LDA run on double perovskite strontium aluminum tantalate (space group Fm-3m, no. 225) (remark: doubtful: it includes the strain energy of another functional's geometry) finished: enthalpy of formation = -3.59 eV atom⁻¹